DFT results

When a surface Ru atom (bonded to 9 Ru, and to 2 C of the adsorbate; 0.1 Å above the adsorbate-free surface's top heavy atom) beside reacted Ru(EtCp)2 (rearranged) on bare Ru(0001) slab (areal coverage of 0.99 per square nanometer) is calculated with r²SCAN ΔSCF on r²SCAN+rVV10 geometries (remark: its lab check passed, but had no case like this; other products may be lower), the Ru 3d5/2 binding energy (referenced to the Fermi level, calibrated to one measured line) is 279.69 eV, the XPS chemical shift of Ru 3d5/2 from the substrate component is -0.30 eV, the initial-state term of ΔEB(Ru 3d5/2) relative to the substrate line is -0.29 eV and the Ru 3d5/2 core-level shift from the substrate line (final-state part only) is -0.01 eV.
We ran PBEsol ΔSCF on r²SCAN+rVV10 geometries on a Ru atom (in HO4Ru; bonded to H and 4 O, and to 2 Si of the surface) of reacted RuO4 (split into HO3Ru (with H from the slab, on Si) and O (on Si)) on Si(110), with one H on each top Si atom (coverage 0.80 per nm²) (remark: its lab check passed, but had no case like this; its calibration, in a metal, may not carry over; other products may be lower; less sure for a transition metal in a compound) and found that its EB(Ru 3d5/2) (adsorbate-free surface E_vac = 0, calibrated to one experimental line) is 285.09 eV.